Simulation summary

Within PBE0-D3(BJ)//ωB97X-D3(BJ), the gas-phase ion-pair dissociation e⁻ + FeOCl → FeO⁺ + Cl⁻ + e⁻ (remark: not checked against measurements; a ground state's spin is unsure) is found to have a thermochemical onset at 0 K of 9.10 eV.
Within B2GP-PLYP-D3(BJ)//ωB97X-D3(BJ), the gas-phase ion-pair formation e⁻ + SiH3(NsBu2) → SiH2(NsBu2)⁺ + H⁻ + e⁻ (remark: not checked against measurements) is found to have a thermochemical onset at 0 K of 9.03 eV.
the gas-phase ion-pair formation e⁻ + CH2CN → CHCN⁺ + H⁻ + e⁻ (parent molecule: cyanomethyl radical) was studied in r2SCAN-D4//ωB97X-D3(BJ) (remark: not checked against measurements), where its thermochemical onset at 0 K equals 14.32 eV.
the gas-phase dissociative ionization e⁻ + AlH(OMe) → Al(OMe) + H⁺ + 2 e⁻ was studied in PBE0-D3(BJ)//ωB97X-D3(BJ) (remark: not checked against measurements), where its thermochemical onset at 0 K equals 15.11 eV.
the gas-phase dissociative electron attachment e⁻ + MoO2EtCl → MoO2Cl + C2H5⁻ was studied in CCSD(T)//ωB97X-D3(BJ) (remark: not checked against measurements; some of this molecule's thresholds have a large triples correction), where its thermochemical onset at 0 K equals 3.11 eV.
Within r2SCAN-D4//ωB97X-D3(BJ), the gas-phase dissociative electron attachment e⁻ + TiMe3 → TiMe2 + CH3⁻ (remark: not checked against measurements) is found to have a thermochemical onset at 0 K of 2.77 eV.
Within ωB97M-V//ωB97X-D3(BJ), the gas-phase dissociative ionization e⁻ + CoCp(C2H4) → Co(C2H4) + Cp⁺ + 2 e⁻ (remark: not checked against measurements; a ground state's spin is unsure; spin-contaminated) is found to have a thermochemical onset at 0 K of 12.28 eV.
the gas-phase dissociative ionization e⁻ + CF3CH=CHF → CF3 + CHF=CH⁺ (rearranged) + 2 e⁻ (parent molecule: (E)-1,3,3,3-tetrafluoropropene) was studied in CCSD(T)//ωB97X-D3(BJ), where its thermochemical onset at 0 K equals 13.49 eV.
Within PBE0-D3(BJ)//ωB97X-D3(BJ), the dissociative attachment of a free electron to HfHCl2 (gas phase, products HfCl2⁻ and H) (remark: not checked against measurements) is found to have a thermochemical onset at 0 K of 1.73 eV.
Within ωB97M-V//ωB97X-D3(BJ), the gas-phase dissociative ionization e⁻ + Si2H5Cl → SiH2ClSiH2⁺ (rearranged) + H + 2 e⁻ (parent molecule: chlorodisilane) (remark: not checked against measurements) is found to have a thermochemical onset at 0 K of 10.89 eV.
the loss of O⁻ from RhOI on gas-phase electron attachment to leave neutral RhI was studied in PBE0-D3(BJ)//ωB97X-D3(BJ) (remark: not checked against measurements), where its thermochemical onset at 0 K equals 2.27 eV.
the loss of Cl⁻ from GeCl2(PH3) on gas-phase electron attachment to leave neutral GeCl(PH3) was studied in r2SCAN-D4//ωB97X-D3(BJ) (remark: not checked against measurements), where its thermochemical onset at 0 K equals 0.30 eV.
the gas-phase dissociative electron attachment e⁻ + Hf(NMe2)3(OiPr) → Hf(NMe2)2(OiPr)⁻ + NMe2 was studied in r2SCAN-D4//ωB97X-D3(BJ) (remark: not checked against measurements), where its thermochemical onset at 0 K equals 3.74 eV.
the gas-phase dissociative electron attachment e⁻ + TeH(SH) → TeH⁻ + SH was studied in B2GP-PLYP-D3(BJ)//ωB97X-D3(BJ) (remark: not checked against measurements), where its thermochemical onset at 0 K equals 0.12 eV.
Within r2SCAN-D4//ωB97X-D3(BJ), the gas-phase dissociative ionization e⁻ + InMe(NHtBu) → InMe + NHtBu⁺ (rearranged) + 2 e⁻ (remark: not checked against measurements) is found to have a thermochemical onset at 0 K of 6.42 eV.
the dissociative attachment of a free electron to IrOBr3 (gas phase, products IrOBr2⁻ and Br) was studied in B2GP-PLYP-D3(BJ)//ωB97X-D3(BJ) (remark: not checked against measurements), where its thermochemical onset at 0 K equals -0.78 eV.